Calculated properties

Q: What does r2SCAN give for the (111) surface of YMgAu2 (space group Fm-3m) (ending in half a plane of Mg over Au)?
A: The surface energy σ is 1.12 J m⁻².

Q: What does HSE06 give for the carbon-hafnium pair (C_O–Hf_Ga) in β-gallium(III) oxide (remark: the host may rearrange around C_O–Hf_Ga(+3))?
A: The net magnetic moment of the defect with charge +3 is 0 Bohr magnetons.